First-principles data

r²SCAN run on K4O(NO2)2 (#68) finished: EFG V_zz (N) = -11.8 ×10²¹ V/m², N quadrupolar asymmetry parameter η_Q = 0.33, N quadrupolar coupling magnitude = 5.82 MHz, highest NQR transition frequency for N = 4.84 MHz
r²SCAN run on ZrOSe (P4/nmm) finished: EFG V_zz (Zr) = 2.32 ×10²¹ V/m², Zr quadrupolar asymmetry parameter η_Q = 0.00, Zr quadrupolar coupling magnitude = 9.88 MHz, highest NQR transition frequency for Zr = 2.96 MHz, EFG V_zz (O) = 1.64 ×10²¹ V/m², O quadrupolar asymmetry parameter η_Q = 0.00
r²SCAN run on TlFe2S3 (#11) finished: EFG V_zz (Tl) = -3.40 ×10²¹ V/m², Tl quadrupolar asymmetry parameter η_Q = 0.64, EFG V_zz (Fe) = 3.25 ×10²¹ V/m², Fe quadrupolar asymmetry parameter η_Q = 0.46
r²SCAN run on CaMgZnF6 (P-31c) finished: EFG V_zz (Ca) = -0.49 ×10²¹ V/m², Ca quadrupolar asymmetry parameter η_Q = 0.00, Ca quadrupolar coupling magnitude = 0.485 MHz, highest NQR transition frequency for Ca = 0.104 MHz, EFG V_zz (Mg) = 0.34 ×10²¹ V/m², Mg quadrupolar asymmetry parameter η_Q = 0.00
r²SCAN run on Rb4U5O16Cl2 (P21/c) finished: EFG V_zz (Cl) = 4.92 ×10²¹ V/m², Cl quadrupolar asymmetry parameter η_Q = 0.23, Cl quadrupolar coupling magnitude = 9.71 MHz, highest NQR transition frequency for Cl = 4.90 MHz
r²SCAN run on CoPt9Sn2 (#123) finished: EFG V_zz (Co) = -3.53 ×10²¹ V/m², Co quadrupolar asymmetry parameter η_Q = 0.00, Co quadrupolar coupling magnitude = 35.8 MHz, highest NQR transition frequency for Co = 7.67 MHz, EFG V_zz (Sn) = 1.36 ×10²¹ V/m², Sn quadrupolar asymmetry parameter η_Q = 0.00
r²SCAN run on Sr3CuGe2 (Pnma) finished: EFG V_zz (Cu) = 7.88 ×10²¹ V/m², Cu quadrupolar asymmetry parameter η_Q = 0.05, Cu quadrupolar coupling magnitude = 41.9 MHz, highest NQR transition frequency for Cu = 21.0 MHz
r²SCAN run on YMgSn (#62) finished: EFG V_zz (Y) = -1.83 ×10²¹ V/m², Y quadrupolar asymmetry parameter η_Q = 0.33, EFG V_zz (Mg) = 0.32 ×10²¹ V/m², Mg quadrupolar asymmetry parameter η_Q = 0.96, Mg quadrupolar coupling magnitude = 1.53 MHz, highest NQR transition frequency for Mg = 0.407 MHz